First-principles data

| crystal | symmetry | case | theory | remark | result |
|---|---|---|---|---|---|
| amorphous HfO2 on amorphous InGaZn4O7 | - | O atom (bonded to 1 Zn at 1.93 Å and 2 Hf at 2.00 to 2.16 Å; 3.5 Å from the defect's centre; 1.2 Å into the amorphous HfO2 from the interface) at an O vacancy (charge +2; 2.0 Å into the amorphous InGaZn4O7 from the interface) in a stack | PBEsol ΔSCF on HSE06 geometries | atoms' shifts narrowly missed their lab check; one small model of the interface; includes a wider rearrangement of the stack; atoms move off their sites | O 1s core-level shift relative to the same atom in the defect-free structure 1.12 eV; O 1s binding-energy shift excluding final-state screening, vs. the same atom with no defect 1.12 eV; O 1s chemical shift due to final-state effects, relative to the same atom in the defect-free system 0.00 eV |
| amorphous ZrO₂ on an amorphous Al₂O₃ substrate | - | O atom (bonded to 4 Zr at 2.11 to 2.50 Å; 2.1 Å from the defect's centre; 4.4 Å into the amorphous ZrO2 from the interface) at an O vacancy (charge +2; 5.5 Å into the amorphous ZrO2 from the interface) in a stack | HSE06 ΔSCF | atoms' shifts narrowly missed their lab check; one small model of the interface; includes a wider rearrangement of the stack | O 1s core-level shift relative to the same atom in the defect-free structure 0.43 eV |
| hydroxylated wurtzite ZnO(0001), with 5.6 bridging OH per nm² | - | O atom (in C2H5OZn; bonded to C and Zn, and to Zn of the surface) of the adsorbed product of the step O-ZnEt* + H2O2 → O-Zn(OEt)* + H2O (earlier: ZnEt2 binds at O-H and loses Et as C2H6), coverage 0.92 per nm² | r²SCAN ΔSCF on r²SCAN+rVV10 geometries | not checked against measurements; the slab has an unscreened polarization field; the product may have lower forms | chemical shift ΔEb of the O 1s photoelectron line, referred to O attached to H and a second O in gas-phase H₂O₂ -6.71 eV; ΔEB^IS(O 1s) with respect to O bound to H and O in gaseous H₂O₂ -3.66 eV; O 1s final-state shift referenced to the O bonded to O and H in H₂O₂(g) -3.05 eV |
| Mo(110) slab with a p(2×1) array of O adatoms in threefold-coordinated hollows (½ monolayer) | - | O atom (bonded to Mo, and to 3 Mo of the surface) of intact adsorbed MoOCl4, adsorbate coverage of 0.89 per nm² | r²SCAN ΔSCF on r²SCAN+rVV10 geometries | not checked against measurements; partly dissociated, with a bond stretched by over 18%; at best metastable, as a reacted form is lower | BE(O 1s) + Φ(adsorbate-free surface) − BE(O 1s, O bonded to Mo in MoOCl₄ gas) -3.36 eV; O 1s BE shift, initial-state part (adsorbate-free surface WF added, reference: O bonded to Mo in gas-phase MoOCl₄) -1.03 eV; electronic relaxation part of the work-function-corrected oxygen 1s XPS shift vs. O attached to Mo in MoOCl₄ vapour (Φ of the adsorbate-free surface added) -2.33 eV |
| hexagonal lanthanum(III) oxide | - | Y-H pair (Y_La–Hᵢ), charge -1, atom: O with 1 Y at 2.35 Å and 3 La at 2.35 to 2.39 Å, 2.4 Å from the defect | HSE06 ΔSCF on r²SCAN geometries | such values missed their lab check | ΔEB(O 1s) relative to the same site in the perfect lattice -0.15 eV; O 1s core-level shift with respect to the site-averaged pristine bulk value -0.02 eV |
| amorphous InGaO_x (In/Ga = 1/2) | - | O atom (of a hydroxyl; neighbours Ga at 2.09 Å (which has 5 O), In at 2.23 Å (5 O), In at 2.35 Å (6 O); H at 1.007 Å; 1.01 Å from the defect) at interstitial H (charge +1; as a hydroxyl; nearest metals Ga at 2.3 Å, In at 2.4 Å, In at 2.6 Å, Ga at 2.7 Å and In at 2.9 Å) | r²SCAN ΔSCF | a learned potential made the glass; without the cell's charged background, about 0.2 eV higher per unit of positive charge | O 1s binding energy relative to the average for oxygen in the defect-free film 0.61 eV |
| amorphous multicomponent oxide with In, Ga and Zn cations in a mole ratio of 1:3:2 | - | O atom (neighbours Ga at 1.93 Å (which has 5 O), Ga at 1.99 Å (5 O), Ga at 2.03 Å (4 O), In at 2.28 Å (5 O); 2.35 Å from the defect) at an O vacancy (charge 0; the missing O was bonded to 1 In and 2 Ga; nearest metals Ga at 1.6 Å, Ga at 1.8 Å, In at 2.5 Å, Ga at 3.0 Å and Zn at 3.2 Å) | HSE06 ΔSCF on r²SCAN geometries | not checked against measurements; a learned potential made the glass | O 1s binding energy relative to the average for oxygen in the defect-free film 0.23 eV |
| HfZrO4 | Pc | La on Hf's site next to a vacancy of O, polar orthorhombic phase, Hf and Zr in alternate (001) planes, charge -3, on the O site with 2 Hf at 2.04 to 2.13 Å and 1 Zr at 2.17 Å, atom: O with 2 Zr at 2.09 to 2.24 Å, 1 Hf at 2.14 Å and 1 La at 2.52 Å, 2.5 Å from the defect | PBEsol ΔSCF on r²SCAN geometries | such values missed their lab check | ΔEB(O 1s) relative to the same site in the perfect lattice -0.76 eV; O 1s core-level shift with respect to the site-averaged pristine bulk value -0.53 eV |
| amorphous Al₂O₃ on an amorphous SiO₂ substrate | - | O atom (bonded to 3 Al at 1.76 to 1.82 Å; 2.6 Å from the defect's centre; 2.9 Å into the amorphous Al2O3 from the interface) at an O vacancy (charge 0; 5.2 Å into the amorphous Al2O3 from the interface) in a stack | r²SCAN ΔSCF on HSE06 geometries | atoms' shifts narrowly missed their lab check; one small model of the interface | O 1s core-level shift relative to the same atom in the defect-free structure 0.05 eV |
| amorphous In-Ga-Zn oxide (In:Ga:Zn = 2:3:1) | - | O atom (of a hydroxyl; neighbours In at 2.20 Å (which has 6 O), In at 2.22 Å (6 O); H at 0.974 Å; 0.97 Å from the defect) at interstitial H (charge +1; as a hydroxyl; nearest metals Ga at 2.6 Å, In at 2.7 Å, In at 2.7 Å, Zn at 3.2 Å and Ga at 3.2 Å) | LAK ΔSCF on r²SCAN geometries | a learned potential made the glass; includes a lasting rearrangement of the glass; without the cell's charged background, about 0.2 eV higher per unit of positive charge | O 1s binding energy relative to the average for oxygen in the defect-free film 1.08 eV |
| amorphous Hf₀.₅Zr₀.₅O₂ on an amorphous SiO₂ substrate | - | O atom (bonded to 1 Zr at 2.05 Å and 2 Hf at 2.11 to 2.13 Å; 5.1 Å from the defect's centre; 2.8 Å into the amorphous Hf0.5Zr0.5O2 from the interface) at an O vacancy (charge 0; 5.6 Å into the amorphous Hf0.5Zr0.5O2 from the interface) in a stack | r²SCAN ΔSCF on HSE06 geometries | atoms' shifts narrowly missed their lab check; one small model of the interface; includes a wider rearrangement of the stack | O 1s core-level shift relative to the same atom in the defect-free structure 0.13 eV |
| Si(111)–SiO₂ interface | - | O atom (bonded to 2 Si at 1.62 to 1.64 Å with an angle of 140°; 2.6 Å from the defect's centre; 5.1 Å into the amorphous SiO2 from the other interface) at an O vacancy (charge 0; 5.6 Å into the amorphous SiO2 from the interface) in a stack | PBEsol ΔSCF on HSE06 geometries | atoms' shifts narrowly missed their lab check; one small model of the interface | O 1s CLS vs. mean BE inside defect-free a-SiO₂ -0.56 eV; O 1s binding energy shift due to initial-state effects, relative to the line averaged over the interior of the amorphous SiO₂ before the defect is introduced -0.17 eV; final-state relaxation component of the oxygen 1s photoemission shift from the average line inside the amorphous SiO₂ before the defect is introduced -0.39 eV |